First-principles data

An O atom (bonded to 1 In and 3 Zn; 2.91 Å from the defect) at interstitial H (charge -1; as H on metal; nearest metals Zn at 1.7 Å, Ga at 1.8 Å, Zn at 2.2 Å, Ga at 2.9 Å and Ga at 3.1 Å) in amorphous InGaZnO4 with a low mass density of 5.53 g cm⁻³ was studied in r²SCAN (remark: such values missed their lab check; a learned potential made the glass; usually not the lowest form at this charge; the sign means little, as η is near 1), where its quadrupole coupling C_Q of ¹⁷O equals -1.66 MHz and its field-gradient asymmetry η equals 0.94.

Within r2SCAN with semicore states, an O atom (bonded to 2 In, 1 Ga and 1 Zn at 1.85 to 2.43 Å) in amorphous In-Ga-Zn oxide (In:Ga:Zn = 4:1:1) (defect-free, quenched sample 3) (remark: such values missed their lab check; a learned potential made the glass) is found to have a quadrupole coupling C_Q of ¹⁷O of 3.46 MHz.

Within HSE06 on r2SCAN geometries, an O atom (bonded to 1 In, 2 Ga and 1 Zn; to 1 In and 2 Ga without the defect; 2.95 Å from the defect) at an O vacancy holding two H (charge 0; as two H on metals; the missing O was bonded to 2 In and 1 Zn; nearest metals In at 2.0 Å, Zn at 2.3 Å, In at 2.4 Å, Ga at 2.8 Å and Ga at 3.4 Å) in amorphous phase of In-Ga-Zn-O with 3:2:1 cation stoichiometry (remark: such values missed their lab check; a learned potential made the glass) is found to have a quadrupole coupling C_Q of ¹⁷O of 2.77 MHz.

Within LAK on r2SCAN geometries, an O atom (bonded to 1 Ga and 2 Zn; 2.65 Å from the defect) at interstitial H (charge +1; as a hydroxyl; nearest metals Zn at 2.4 Å, Zn at 2.5 Å, Ga at 2.6 Å, In at 2.7 Å and In at 2.8 Å) in amorphous phase of In-Ga-Zn-O with 4:2:3 cation stoichiometry (remark: such values missed their lab check; a learned potential made the glass) is found to have a quadrupole coupling C_Q of ¹⁷O of 4.05 MHz.

Within HSE06 on r2SCAN geometries, an O atom (bonded to 1 In, 1 Ga and 2 Zn; 2.74 Å from the defect) at interstitial H (charge -1; as a hydroxyl; nearest metals Ga at 2.3 Å, Zn at 2.4 Å, Zn at 2.5 Å, Zn at 2.5 Å and In at 3.1 Å) in amorphous phase of In-Ga-Zn-O with 1:1:2 cation stoichiometry (remark: such values missed their lab check; a learned potential made the glass; it may ionize in a larger cell; metals trap two of the electrons, and in HSE06 such forms are almost never as stable as charge +1) is found to have a quadrupole coupling C_Q of ¹⁷O of -2.32 MHz.

An O atom (bonded to 3 In; 3.80 Å from the defect) at an O vacancy holding two H (charge 0; as two H on metals; the missing O was bonded to 2 In, 1 Ga and 1 Zn; nearest metals Ga at 2.2 Å, Zn at 2.2 Å, In at 2.2 Å, In at 2.3 Å and In at 3.6 Å) in amorphous phase of In-Ga-Zn-O with 10:1:1 cation stoichiometry was studied in r²SCAN (remark: such values missed their lab check; a learned potential made the glass), where its quadrupole coupling C_Q of ¹⁷O equals 5.76 MHz and its field-gradient asymmetry η equals 0.14.

Within LAK on r2SCAN geometries, an O atom (bonded to 4 Zn; 3.45 Å from the defect) at interstitial H (charge -1; as a hydroxyl; nearest metals Zn at 2.5 Å, Zn at 2.5 Å, Zn at 2.6 Å, Zn at 2.8 Å and Zn at 3.0 Å) in amorphous phase of In-Ga-Zn-O with 1:3:6 cation stoichiometry (remark: such values missed their lab check; a learned potential made the glass; it may ionize in a larger cell; metals trap two of the electrons, and in HSE06 such forms are almost never as stable as charge +1) is found to have a quadrupole coupling C_Q of ¹⁷O of -2.38 MHz.

Within r²SCAN, an O atom (bonded to 2 In and 2 Ga; 3.84 Å from the defect) at interstitial H (charge -1; as a hydroxyl; nearest metals Ga at 2.3 Å, In at 2.6 Å, Ga at 2.7 Å, In at 3.0 Å and Ga at 3.5 Å) in amorphous ternary oxide containing indium and gallium in a mole ratio of 2 to 1 (remark: such values missed their lab check; a learned potential made the glass; it may ionize in a larger cell; metals trap two of the electrons, and in HSE06 such forms are almost never as stable as charge +1; includes a lasting rearrangement of the glass) is found to have a quadrupole coupling C_Q of ¹⁷O of 1.02 MHz and a field-gradient asymmetry η of 0.59.

An O atom (bonded to 1 In and 2 Ga; 3.18 Å from the defect) at interstitial H (charge -1; as a hydroxyl; nearest metals Zn at 2.3 Å, Zn at 2.4 Å, Ga at 2.5 Å, In at 2.7 Å and In at 3.0 Å) in amorphous phase of In-Ga-Zn-O with 1:2:1 cation stoichiometry was studied in LAK on r2SCAN geometries (remark: such values missed their lab check; a learned potential made the glass; metals trap two of the electrons, and in HSE06 such forms are almost never as stable as charge +1), where its quadrupole coupling C_Q of ¹⁷O equals 4.90 MHz.

Within HSE06 on r2SCAN geometries, an O atom (bonded to 4 In; 3.58 Å from the defect) at an O vacancy holding one H (charge +1; as H on metal; the missing O was bonded to 2 In and 2 Zn; nearest metals Zn at 2.0 Å, In at 2.1 Å, In at 2.4 Å, Zn at 2.6 Å and Zn at 3.1 Å) in amorphous phase of In-Ga-Zn-O with 3:1:1 cation stoichiometry (remark: such values missed their lab check; a learned potential made the glass) is found to have a quadrupole coupling C_Q of ¹⁷O of 2.00 MHz.

An O atom (bonded to 2 In and 2 Zn at 1.93 to 2.27 Å) in amorphous In-Zn oxide (In:Zn = 1:1) (defect-free, quenched sample 4) was studied in LAK on r2SCAN geometries (remark: such values missed their lab check; a learned potential made the glass), where its quadrupole coupling C_Q of ¹⁷O equals -1.02 MHz.

An O atom (bonded to 3 In and 1 Ga; 3.07 Å from the defect) at interstitial H (charge -1; as a hydroxyl; nearest metals In at 2.7 Å, In at 2.8 Å, In at 2.9 Å, Ga at 2.9 Å and Ga at 2.9 Å) in amorphous phase of In-Ga-Zn-O with 2:1:1 cation stoichiometry was studied in HSE06 on r2SCAN geometries (remark: such values missed their lab check; a learned potential made the glass; metals trap two of the electrons, and in HSE06 such forms are almost never as stable as charge +1; includes a lasting rearrangement of the glass), where its quadrupole coupling C_Q of ¹⁷O equals -1.97 MHz.